DFT results

When the neutral In(Co) defect in hexagonal CoCuIn2 (P6/mmm) (36-atom cell) is calculated with LDA, the DOS within ~0.4 eV of EF is 0.673 states/eV per atom, the spin polarisation in the vicinity of the Fermi level is -45.37 %, the net μ_spin per cell is 6.476 Bohr magnetons and the largest local spin magnetic moment μ_spin is 0.904 Bohr magnetons.
When ThCuAsO (P4/nmm) is calculated with MS1, the DOS within ~0.4 eV of EF is 0.052 states/eV per atom.
We ran OFR2 on tetragonal Ti2Te (I4/mmm) and found that its DOS within ~0.4 eV of EF is 0.871 states/eV per atom.
We ran HSE03+SOC on Zr substituting for V in VSi2 (P3212) (1 in 9) and found that its DOS within ~0.4 eV of EF is 0.324 states/eV per atom.
We ran LDA on the Bi(Pt) defect (site 3 of 3) in trigonal VPt3Se5Te3 (P3m1) (1 in 9) and found that its DOS within ~0.4 eV of EF is 0.446 states/eV per atom, its spin polarisation in the vicinity of the Fermi level is 42.30 %, its net μ_spin per cell is 4.29 Bohr magnetons and its largest local spin magnetic moment μ_spin is 1.517 Bohr magnetons.
We ran HSE06 on the B(C) defect in trigonal Yb2CN2O2 (P-3m1) (1 in 4) and found that its DOS within ~0.4 eV of EF is 0.700 states/eV per atom.
We ran HSEsol on rhombohedral Sn2Si5C6Ge (R3m) and found that its DOS within ~0.4 eV of EF is 0.075 states/eV per atom.
When the Si(Ga) defect in monoclinic Ca2IrGaO6 (C2/m) (1 in 4) is calculated with r2SCAN, the DOS within ~0.4 eV of EF is 0.304 states/eV per atom, the spin polarisation in the vicinity of the Fermi level is -70.40 %, the net μ_spin per cell is 6.993 Bohr magnetons and the largest local spin magnetic moment μ_spin is 0.857 Bohr magnetons.
We ran PBEsol on Se substituting for S (next to 3 Co and 1 S) in Co3CuS8 (R-3) (1 in 16) and found that its DOS within ~0.4 eV of EF is 0.551 states/eV per atom.
We ran EV93 on W substituting for Nb in Nb2GaC MAX phase (P63/mmc) (1 in 16) and found that its DOS within ~0.4 eV of EF is 0.394 states/eV per atom.
We ran optB88-vdW on trigonal BaSrZn2SiSn (P3m1) and found that its DOS within ~0.4 eV of EF is 0.321 states/eV per atom.
We ran HSE06 on the C(As) defect (site 7 of 8) in monoclinic InAl3B4As8 (Cm) (1 in 24) and found that its DOS within ~0.4 eV of EF is 0.076 states/eV per atom.
We ran r2SCAN on the neutral In(Ir) defect in tetragonal BaIrPdIn2 (P4/nmm) (30-atom cell) and found that its DOS within ~0.4 eV of EF is 0.539 states/eV per atom.
When cubic TaNi3 (Pm-3n) is calculated with optPBE-vdW, the DOS within ~0.4 eV of EF is 0.841 states/eV per atom.
We ran PBEsol on Pt2NiCu3 (C2/m) and found that its DOS within ~0.4 eV of EF is 0.711 states/eV per atom.
We ran r²SCAN+SOC on the Au(Pd) defect (site 3 of 4) in tetragonal WPd9Zn2 (P4/mmm) (11.1% Au) and found that its DOS within ~0.4 eV of EF is 0.470 states/eV per atom.
When Ir3TeS (R3) is calculated with MS2, the DOS within ~0.4 eV of EF is 0.696 states/eV per atom.
When the Ta(V) defect in rhombohedral V3Cr4 (R-3) (1 in 12) is calculated with PBEsol, the DOS within ~0.4 eV of EF is 0.838 states/eV per atom.
When a neutral Si vacancy (site 6 of 7) in GeSi15 (R3) (32-atom cell) is calculated with GFN1-xTB (tight binding), the DOS within ~0.4 eV of EF is 0.360 states/eV per atom.
We ran HSE06 on the In(Sn) defect in tetragonal NiCuSn4 (P4/mmm) (1 in 16) and found that its DOS within ~0.4 eV of EF is 0.322 states/eV per atom.
We ran HSE06 on the Cd(Hg) defect in trigonal HgGeSe (P3m1) (1 in 9) and found that its DOS within ~0.4 eV of EF is 0.164 states/eV per atom.
We ran TM on triclinic Sc3In7 (P-1) and found that its DOS within ~0.4 eV of EF is 0.525 states/eV per atom.
When the neutral C(i) defect in tetragonal CeCr2CSi2 (P4/mmm) (24-atom cell) is calculated with AM05, the DOS within ~0.4 eV of EF is 1.102 states/eV per atom, the spin polarisation in the vicinity of the Fermi level is 1.78 %, the net μ_spin per cell is 0.914 Bohr magnetons and the largest local spin magnetic moment μ_spin is 0.244 Bohr magnetons.
We ran HISS on the neutral V(Mg) defect (14-fold site) in rhombohedral Mg4Pd3Au (R-3m) (32-atom cell) and found that its DOS within ~0.4 eV of EF is 0.277 states/eV per atom.
We ran HSE06 on the neutral V(Cu) defect (site 1 of 3) in rhombohedral PtCu6 (R-3m) (28-atom cell) and found that its DOS within ~0.4 eV of EF is 0.233 states/eV per atom.
We ran PBEsol+D3(BJ) on the neutral V(Bi) defect (site 2 of 2) in trigonal InBi4Se7 (P-3m1) (36-atom cell) (remark: doubtful: the average over energy may be far from the value at the Fermi level itself, and can even change the other way) and found that its DOS within ~0.4 eV of EF is 0.431 states/eV per atom.
When the neutral C(i) defect in tetragonal MgLa2Au3Ga4 (P-4m2) (30-atom cell) is calculated with r²SCAN+SOC, the DOS within ~0.4 eV of EF is 0.409 states/eV per atom.
When a neutral In-on-Au antisite in Au3In (Pm-3m) (32-atom cell) is calculated with OFR2 (remark: doubtful), the DOS within ~0.4 eV of EF is 0.346 states/eV per atom.
When the In(Zn) defect (site 2 of 2) in orthorhombic Hf2Zn3Ga (Fmmm) (1 in 18) is calculated with r²SCAN+SOC, the DOS within ~0.4 eV of EF is 0.377 states/eV per atom.
We ran PBEsol on trigonal Zr6RuBi2 (P31m) and found that its DOS within ~0.4 eV of EF is 0.919 states/eV per atom.
We ran r²SCAN+SOC on the Sn(Ti) defect in tetragonal Ti2C (I41/amd) (1 in 16) and found that its DOS within ~0.4 eV of EF is 0.529 states/eV per atom.
When MnCo2Sn3 (Cmmm) is calculated with rMS-RPBEl, the DOS within ~0.4 eV of EF is 0.575 states/eV per atom, the spin polarisation in the vicinity of the Fermi level is 1.09 % and the largest local spin magnetic moment μ_spin is 3.109 Bohr magnetons.